Hf5Ir3 [P63/mcm]
functional: r2SCAN
mean interband ε″ (800–2500 nm): 34

Sc6ZnSb2 [P-62m]
functional: r2SCAN
mean interband ε″ (800–2500 nm): 22

tetragonal RuMnLaSi2 [I-4m2, No. 119]
functional: r2SCAN
mean interband ε″ (800–2500 nm): 22

tetragonal AuPt3La2As4 [P-4m2, No. 115]
functional: r2SCAN
mean interband ε″ (800–2500 nm): 31